formula & symmetry & method & remark & alloy formation enthalpy from the R-3m parent compounds Sc4GaN5 and Sc4AlN5 [meV/atom] \\
\hline
Sc8AlGaN10 & R-3m, #166 & SevenNet-l3i5+D3(BJ) (machine-learned potential) & doubtful: the cell and its end members may not have kept one structure & 0.977 \\